Computed values

Within r2SCAN+rVV10, Zr(NEtMe)4 adsorbed on bare monoclinic ZrO2(-111) (undissociated, 0.75 molecules/nm²) is found to have a total Bader charge summed over the adsorbate atoms, net of nuclear charge of 0.09 e and an E$_{vac}$(after adsorption) − E$_{vac}$(before adsorption) of -0.63 eV.

Within rev-vdW-DF2//r2SCAN+rVV10, the reaction O-H* + Hf(NMe2)4 → O-Hf(NMe2)3* + HNMe2 (Hf(NMe2)4 = tetrakis(dimethylamido)hafnium) at a full inhibitor layer of (dimethylamino)trimethylsilane (bound by SiMe3(NMe2) + H* → SiC3H9* + C2H7N; 3.9 per nm²), less one molecule per cell, on a-Ta$_2$O$_5$ slab with 4.7 surface OH per nm² (cell footprint 1.27 nm²) (remark: not checked against measurements; an unconfirmed saddle; one patch of a glass that a learned potential made; the slab has a lower form) is found to have a transition-state energy relative to the separated reactants of -0.25 eV and an activation barrier from the adsorbed state of 0.31 eV.

B on C's site next to F on C's site in 4H-SiC (P63mc) (4H polytype, charge +1, spin 1/2, on the quasi-cubic site of C and the quasi-cubic site of C, about C1 symmetry, nucleus: Si with 3 C at 1.89 to 1.90 Å and 1 B at 1.96 Å, 6.32 Å from the atom with the most spin) was studied in DD-PBE0 on HSE06 geometries (remark: this charge is never the stable one; the isotropic part lacks core polarization), where its ²⁹Si isotropic hf coupling (A$_{xx}$ + A$_{yy}$ + A$_{zz}$)/3 equals -26.8 MHz and its axial component b of the ²⁹Si hyperfine tensor (A∥ = a + 2b) equals -1.81 MHz.

Br at a vacancy trap site in Mo (Im$\bar{3}$m, No. 229) (Br coordination: 14 Mo, incl. E$_f$(vacancy), Br source: HBr, H$_2$ released) was studied in RPBE on rescaled r2SCAN geometries (remark: not checked against measurements), where its solution energy E$_{sol}$ excluding zero-point energy equals 3.98 eV and its ΔE$_{sol}$ (with r2SCAN ZPE correction) equals 3.97 eV.

Within r2SCAN-D4//ωB97X-D3(BJ), the gas-phase dissociative electron attachment e⁻ + HfCl3(NHtBu) → HfCl2(NHtBu) + Cl⁻ (remark: not checked against measurements) is found to have a thermochemical onset at 0 K of 1.73 eV.

Within HSE06 on r2SCAN geometries, an O atom (bonded to 1 In and 2 Zn; 3.07 Å from the defect) at an O vacancy holding one H (charge +1; as H on metal; the missing O was bonded to 2 Ga and 1 Zn; nearest metals Ga at 1.8 Å, Zn at 2.0 Å, Ga at 2.7 Å, Zn at 3.1 Å and Zn at 3.6 Å) in a-InGaZnO$_4$ (low density, 5.24 g/cc) (remark: such values missed their lab check; a learned potential made the glass) is found to have a ¹⁷O QCC (C_Q) of 4.12 MHz.

An aluminum-for-cobalt substitution (Al$_\text{Co}$) in B20 CoSi was studied in DFT (r2SCAN) (remark: not checked against measurements), where its Ω$_{rel}$ equals 6.9 Å³, its biaxial strain coefficient of the formation energy, (001) plane, tensile strain positive equals -132 meV/% and its strain coefficient of the formation energy for uniaxial stress along [100], tension positive equals -48 meV/%.

An O atom (bonded to 4 In at 2.17 to 2.38 Å) in amorphous In2O3 (defect-free, quenched sample 3) was studied in DFT (r2SCAN) (remark: such values missed their lab check; a learned potential made the glass), where its ¹⁷O QCC (C_Q) equals 2.30 MHz and its EFG asymmetry parameter η equals 0.74.